NpBe13 (Fm-3c): theory against experiment

### Band gap
| source | value | notes |
|---|---|---|
| r2SCAN | 0.00 eV | calculated |
| experiment | 0 eV | a metal, no gap |

### Density
| source | value | notes |
|---|---|---|
| r2SCAN | 4.38 g/cm³ | calculated |
| experiment | 4.347 g/cm³ | X-ray density |